Computed values

compound, system, theory, remark, stable charge state across the a-In2O3 band gap [e]
defect complex of an oxygen vacancy and an added hydrogen atom near the a-HfO2/a-In2O3 heterointerface, 1.0 angstroms inside the HfO2 (amorphous) from interface 1, r2SCAN, one site in one model; shallow levels aren't counted; the passivant doesn't stay bonded at the defect; a nearby site is lower; a lower state of another sort isn't counted; its depth differs with its charge, 3